DFT results

Task: estimate the r²SCAN result for In4ZnN4S (space group R3m, No. 160) (+2% biaxial strain parallel to (0001)).
Answer: volume per atom 17 Å3/atom

Task: estimate the vdW-DF-cx result for L11 PtPd (space group R-3m, No. 166).
Answer: electronic density of states near the Fermi level (within about 0.2 eV) 1.904 states/eV per atom and mean carrier speed at the Fermi energy 3.440 10⁵ m/s

Q: What does PET-OMAD-S (machine-learned potential) give for AlGa2AuAs4 (space group I-42m, No. 121)?
A: The volume per atom is 23 Å3/atom.

Task: estimate the GAM result for GaV (space group Cmcm, No. 63) (+1.5% biaxial strain parallel to (001)).
Answer: volume per atom 14 Å3/atom

Task: estimate the non-SCC DFTB (tight binding) result for SiO2 (space group P21/c) (+1.5% biaxial strain in the (100) plane).
Answer: E_strain 0.569 meV atom⁻¹ and half-trace of the in-plane stress tensor (compression negative) 0.616 GPa

Q: What does r²SCAN give for Sn2AuSb (space group R-3m, No. 166) (+2% biaxial strain parallel to (0001))?
A: The volume per atom is 26 Å3/atom.

Task: estimate the BEEF-vdW result for GaY3O (space group Pm-3m, No. 221).
Answer: bulk modulus K 84 GPa

Q: What does HISS+SOC give for Cu3Ni3Sn2 (space group Fmmm) (+3% biaxial strain in the (100) plane) (remark: doubtful: it relaxed to a cell whose proportions differ from the given one's by over 8%)?
A: The volume per atom is 13 Å3/atom.

Q: What does rMS-RPBEl give for Ba2Sr2Cu (space group P4/mmm)?
A: The electronic density of states near the Fermi level (within about 0.2 eV) is 0.993 states/eV per atom.

Q: What does optPBE-vdW give for Zr2InAs (space group Cm)?
A: The electronic density of states near the Fermi level (within about 0.4 eV) is 0.567 states/eV per atom.

Q: What does PBEsol give for Cs2P2SO5 (space group Imm2, No. 44) (+1% biaxial strain parallel to (001)) (remark: without LO-TO splitting)?
A: The top zone-centre optical mode is 1221 cm^-1.

Task: estimate the r²SCAN result for Sn5CdSe6 (space group C2/m) (on the lattice of Sn5GeSe6).
Answer: calculated smallest valence-to-conduction band gap at the same k-point 0.245 eV

Task: estimate the r²SCAN result for AuZr3 (space group P4/mmm, No. 123).
Answer: ρλ figure of merit for basal-plane transport 17.31 10⁻¹⁶ Ω m² and c-axis resistivity–mean free path product 27.16 10⁻¹⁶ Ω m²

Task: estimate the SOGGA11-X result for NaCl-type MgSe.
Answer: calculated E_gap 4.4 eV
When MgSe (zincblende, F-43m) is measured, the band gap is 4.0 eV.

Task: estimate the LDA+U result for Co4P4SeS3 (space group R3, No. 146).
Answer: bulk modulus K 178 GPa

Q: What does SevenNet-0 (machine-learned potential) give for Cu4Si2S4TeSe (space group Cm, No. 8)?
A: The bulk modulus K is 65 GPa.